crystal & symmetry & case & functional & remark & result \\
\hline
ordered Hf0.5Zr0.5O2 & Pc & O-site C neighboring O-site C, polar orthorhombic phase, Hf and Zr in alternate (001) planes, charge +4, at a 4-fold site of O, C1 symmetry, local vibrational mode: the 3rd highest of 4 & DFT-r2SCAN & the structure may be metastable in r2SCAN & fraction of the mode's kinetic energy on one O atom 1.36 Å from the defect C atom 0.30; fraction of the mode's kinetic energy on one O atom 1.37 Å from the defect C atom 0.30; KE(C)/KE(mode) for one of the defect's two C atoms 0.26; fraction of the mode's kinetic energy on the other of the two defect C atoms 0.12 \\
wurtzite GaN & P63mc & B on Ga's site next to interstitial N, charge 0, Cs symmetry, local vibrational mode: the 9th highest of 10, in a phonon gap & DFT-r2SCAN & - & modal KE fraction (N neighbor, 1.36 Å from defect N) 0.02 \\
alpha-Al2O3 & R-3c & C on Al's site next to Si on Al's site, charge -1, C1 symmetry, local vibrational mode: the 3rd highest of 5 & DFT-r2SCAN & - & fraction of the mode's kinetic energy localized on the defect's Si atom 0.36; fraction of the mode's kinetic energy on one O atom 1.63 Å from the defect Si atom 0.24; fraction of the mode's kinetic energy on one O atom 1.61 Å from the defect Si atom 0.22; fraction of the mode's kinetic energy on one O atom 1.60 Å from the defect Si atom 0.09; inclination to the c axis of the motion of the silicon atom in the defect 84 ° \\
β-Si3N4 & - & Si-site Ti neighboring Si-site Mg, charge -1, C1 symmetry, local vibrational mode: the 3rd highest of 4, mostly of atoms other than the defect's Mg, in a phonon gap & DFT-r2SCAN & - & fraction of the mode's kinetic energy on one N atom 1.93 Å from the defect Mg atom 0.34; kinetic energy distribution (KED) fraction for one nitrogen atom in the vicinity of the defect 0.23; kinetic energy distribution (KED) fraction for one titanium atom in the vicinity of the defect 0.10; fraction of the mode's kinetic energy localized on the defect's Mg atom 0.03; kinetic energy distribution (KED) fraction for one silicon atom in the vicinity of the defect 0.03 \\
zinc-blende InP & F-43m & Cd on In's site next to P on In's site, charge +1, Cs symmetry, local vibrational mode: the 8th highest of 9 found about its light atoms, in a phonon gap & DFT-r2SCAN & further local modes may be missing & fraction of the mode's kinetic energy localized on the defect's P atom 0.21; weight in the mode's kinetic energy distribution (KED) of a single P at 2.27 Å from the defect P, highest of 3 such atoms 0.21; fraction of the mode's kinetic energy on one P atom 2.27 Å from the defect P (2nd largest among 3 such atoms) 0.14; modal kinetic energy fraction (one P at 2.23 Å from the defect P) 0.04; weight in the mode's kinetic energy distribution (KED) of a single P at 2.27 Å from the defect P, 3rd highest of 3 such atoms 0.04; angular deviation from ⟨110⟩ of the motion of the phosphorus atom in the defect 10 ° \\
zinc-blende GaAs & F-43m & Be on Ga's site next to a vacancy of Ga, charge -1, Cs symmetry, local vibrational mode: the 2nd highest of 3 & DFT-r2SCAN & the ground state's spin is unsure & fraction of the mode's kinetic energy localized on the defect's Be atom 0.93; fraction of the mode's kinetic energy on one As atom 2.29 Å from the defect Be atom 0.03; angular deviation from ⟨100⟩ of the motion of the beryllium atom in the defect 13 ° \\